DFT results

Calculations on the gas-phase dissociative ionization e⁻ + Si(NMe2)3(OEt) → Si(NMe2)2(OEt) + NMe2⁺ + 2 e⁻ with B2GP-PLYP-D3(BJ)//ωB97X-D3(BJ) (remark: not checked against measurements; a ground state's spin is unsure; the ion is taken intact, though it has a lower isomer) yield a thermochemical threshold energy at 0 K of 13.08 eV.
With r²SCAN+rVV10, we obtain for the ferroelectric orthorhombic phase of HfO2 with 25% Zr on cation sites, the dopants filling neighbouring cation layers perpendicular to [010] one after another (unclamped Hf24Zr8O64 supercell, homogeneous polarization inversion that interconverts the polar and nonpolar layers) a mean travel of the anions relative to the cations of 0.573 Å and an effective charge of an anion over its travel of -1.95 e.
With PBEsol at r²SCAN's lattice, we obtain for C on O's site next to C on O's site in beta-Ga2O3 (C2/m) (charge -2, at a 3-fold site of O, Ci but nearly C2h symmetry, local vibrational mode: the highest of 3, shared by the defect's C and C) (remark: its lab check passed, but had no case like this) a harmonic wavenumber of 928 cm-1.
Calculations on B migration by the interstitial mechanism in rock-salt TiN (Fm-3m) (path: the lowest for long-range travel) with r2SCAN (remark: not checked against measurements) yield a migration barrier of 1.07 eV.
Calculations on the reaction Mo(cyclo[C(CH2CH2)CHCHCHCH])(EtCp)* → Mo(EtCp)* + cyclo[C(CH2CH2)CHCHCHCH]* on Mo(110) with optB88-vdW//rev-vdW-DF2 (remark: the same calculation in rev-vdW-DF2 missed its lab check) yield an activation barrier from the adsorbed reactant of 0.35 eV.
Calculations on an O atom (bonded to 1 In and 2 Ga; 3.11 Å from the defect) at an O vacancy (charge 0; the missing O was bonded to 2 Ga and 1 Zn; nearest metals Ga at 1.6 Å, Ga at 1.7 Å, Zn at 1.8 Å, Ga at 3.7 Å and Zn at 3.9 Å) in In-Ga-Zn oxide (amorphous, 1:3:2 metal atomic ratio) with HSE06 on r²SCAN geometries (remark: such values missed their lab check; a learned potential made the glass) yield a quadrupole coupling C_Q of ¹⁷O of 4.92 MHz.
Calculations on an isolated pair of neutral Ne and Y atoms (lowest electronic state found, relative to the separate atoms) with scalar-relativistic ωB97M-V (remark: not checked against measurements) yield an interaction energy (1.8 Å apart) of 2.698 eV, an interaction energy (2 Å apart) of 1.270 eV, an interaction energy (2.2 Å apart) of 0.673 eV, an interaction energy (2.4 Å apart) of 0.378 eV, an interaction energy (2.6 Å apart) of 0.234 eV and an interaction energy (2.8 Å apart) of 0.150 eV.
Calculations on an O atom (neighbours Ga at 1.84 Å (which has 4 O), Zn at 1.99 Å (4 O), In at 2.22 Å (6 O), In at 2.61 Å (5 O)) in In-Ga-Zn oxide (amorphous, 4:2:3 metal atomic ratio) (pristine structure from quench run 2, 1 eV line broadening, absolute energy scale set by the measured peak of ZnO) with r²SCAN with a full core hole (remark: such values missed their lab check; a learned potential made the glass) yield an onset of the O K-edge absorption (where the cross-section reaches 0.25 Mb) of 532.21 eV, a centroid of the O K-edge absorption (over 528 to 548 eV) of 538.12 eV, a peak energy of the O K-edge absorption (1st of 2 peaks) of 534.2 eV and a peak energy of the O K-edge absorption (2nd of 2 peaks) of 536.3 eV.
With LAK on r²SCAN geometries, we obtain for an In atom (bonded to 6 O; 3.60 Å from the defect) at interstitial H (charge +1; as a hydroxyl; nearest metals In at 2.3 Å, In at 2.6 Å, In at 2.7 Å, In at 2.7 Å and Ga at 3.0 Å) in In-Ga-Zn oxide (amorphous, 2:2:1 metal atomic ratio) (remark: such values missed their lab check, which had only other elements; a learned potential made the glass; includes a lasting rearrangement of the glass) a quadrupole coupling C_Q of ¹¹⁵In of -192 MHz.
With r²SCAN with semicore states, we obtain for a Ga atom (bonded to 4 O at 1.81 to 1.85 Å) in amorphous InGaZnO4 quenched at 3 K/ps (quenched sample no. 4, free of defects) (remark: such values missed their lab check; a learned potential made the glass) a quadrupole coupling C_Q of ⁷¹Ga of 29.9 MHz.
With r²SCAN-D4//ωB97X-D3(BJ), we obtain for gaseous MoO2Me (name: methyldioxomolybdenum) (remark: not checked against measurements) a vertical ionization energy of 8.74 eV, an adiabatic ionization energy of 8.52 eV and a vertical electron affinity of 1.36 eV.
With PBEsol, we obtain for zinc blende ZnO doped with 16.7% Mg on the cation sites (zero pressure, one Zn40Mg8O48 SQS) (remark: not checked against measurements) a lattice constant a of 4.550 Å.
Calculations on the reaction 5/8 Mo3Si(s) + Si2Cl6(g) → 3/8 Mo5Si3(s) + 3/2 SiCl4(g) with RPBE//rev-vdW-DF2 (remark: not checked against measurements) yield an electronic reaction energy of -0.49 eV, a reaction free energy with each gas at 1 bar (200 °C) of -0.76 eV, a reaction free energy with each gas at 1 bar (300 °C) of -0.81 eV and a reaction free energy with each gas at 1 bar (400 °C) of -0.86 eV.
With PBE0-D3(BJ)//ωB97X-D3(BJ), we obtain for gaseous TaCl4Br (name: bromotetrachlorotantalum) (remark: not checked against measurements) a vertical ionization energy of 10.53 eV, an adiabatic ionization energy of 9.68 eV, a vertical electron affinity of 2.32 eV, an adiabatic electron affinity of 2.53 eV and an anion vertical detachment energy of 2.79 eV.
Calculations on a surface O atom (bonded to 2 Hf, and to Ta of the adsorbate; 0.6 Å below the adsorbate-free surface's top heavy atom) beside intact adsorbed TaCl5 on hydroxylated (-111) face of monoclinic-phase HfO2 bearing 2.3 terminal and 2.3 bridging OH groups per square nanometer (adsorbed at an areal density of 0.76/nm²) with HSE06 ΔSCF on r²SCAN+rVV10 geometries (remark: its lab check passed, but had no case like this; a bond of the surface opens) yield a core-level O 1s binding energy (from the vacuum level of the adsorbate-free surface, calibrated to one measured line) of 535.90 eV and a core-level O 1s binding-energy shift (relative to the substrate's own line) of 0.70 eV.
Calculations on interstitial P in B-ditantalum pentoxide (C2/c) with HSE06 (remark: this charge state isn't settled) yield a distance from the P atom to its nearest neighbour, O (charge +5) of 1.54 Å, a distance from the P atom to its nearest neighbour, O (charge +3) of 1.53 Å, a distance from the P atom to its nearest neighbour, O (charge -1) of 1.86 Å and a distance from the P atom to its nearest neighbour, O (charge -3) of 2.41 Å.